## Ge(SeO₃)₂ (space group No. 14)
r²SCAN results
inverse volume compressibility: 38.6 GPa

## La4SiSbS2 (space group P2/m)
r2SCAN+rVV10 results
atomic volume: 29 A^3/atom